Computed values

SevenNet-0 (machine-learned potential) gives hafnium germanate (Pnc2) (remark: doubtful: the cell is unstable against strain in DFT) a shear modulus (Hill average) of 32.65 GPa, a Young's modulus (Hill average) of 92.10 GPa, a Poisson's ratio (Hill average) of 0.410, a longitudinal speed of sound in a polycrystal of 5.187 km/s, a transverse speed of sound in a polycrystal of 2.023 km/s and an elastic Debye temperature of 307.7 K.
PET-OMat-S (machine-learned potential) gives NbSi₂Ti (Immm) a shear modulus (Hill average) of 69.29 GPa, a Young's modulus (Hill average) of 180.5 GPa, a Poisson's ratio (Hill average) of 0.302, a longitudinal speed of sound in a polycrystal of 6.782 km/s, a transverse speed of sound in a polycrystal of 3.610 km/s and an elastic Debye temperature of 482.9 K.